First-principles data

crystal, system, theory, remark, initial-state ΔBE(Ga 1s) vs. the Ga mean in the defect-free film [eV], "initial-state contribution to the Ga 1s binding energy shift, referenced to the same atom with no defect present [eV]"
amorphous InGaZnO4 of low density (5.24 g/cm³), "Ga atom (bonded to 4 O; 3.99 Å from the defect) at an O vacancy (charge 0; the missing O was bonded to 1 In, 1 Ga and 1 Zn; nearest metals Ga at 1.5 Å, In at 1.9 Å, Zn at 3.0 Å, Zn at 3.4 Å and Zn at 3.7 Å)", r²SCAN, not checked against measurements; a learned potential made the glass; with the core hole its sign may differ, -0.07, -0.07